Simulation summary

Calculations on cubic MgPd6PbB in F-43m with DFT (r2SCAN) yield an average volume per atom of 15.3 A^3/atom.